Task: estimate the r²SCAN molecular dynamics result for the recoil ejection of WCl from the surface of Cl/W(110) at a coverage of 4.7 atoms/nm² (kick along the outward normal to the group WCl as a whole with ligands that it shared with its neighbours, which has 10 W-W, 1 W-Cl and 2 Cl-W bonds to the surface and whose W lies 1.83 Å below the highest atom, 0.85 nm² cell at 0 K, one trajectory after a recoil of 13.84 eV).
Answer: normal kinetic energy of WCl at 158.89 fs 1.87 eV, normal kinetic energy of WCl at 201.78 fs 1.20 eV and normal kinetic energy of WCl at 255.19 fs 0.86 eV